Computed values

crystal	symmetry	method	phonon energy ħω below which 50% of the resistivity ρ(77 K) arises [meV]
NbGa3	I4/mmm	DFT-r2SCAN	18